Calculated properties

DD-PBE0 on HSE06 geometries gives Y on Al's site next to a vacancy of Al in wurtzite AlN (P63mc) (charge 0, spin 3/2, about Cs symmetry, nucleus: Al with 4 N at 1.87 to 1.89 Å, 1.87 Å from the atom with the most spin, mean of 2 alike) (remark: the isotropic part lacks core polarization) a ²⁷Al isotropic hyperfine coupling constant of -9.37 MHz and a ²⁷Al anisotropic hyperfine constant b (A∥ = a + 2b) of 0.39 MHz.